According to r2SCAN, AlBAs₂ (P4̄m2, No. 115) has a computed E_gap of 0.96 eV. At the WC level, SrGaGeH (P3m1, No. 156) (+1% biaxial strain in the (0001) plane) shows a computed E_gap of 0.18 eV.